Calculated properties

| formula | space group | system | theory | remark | distance between Ar and its nearest neighbor N in the 0 charge state [Å] |
|---|---|---|---|---|---|
| YAl$_{3}$N$_{4}$ | Cm | Ar$_\text{i}$, an ordered alloy | DFT-HSE06 | this charge state isn't settled | 2.50 |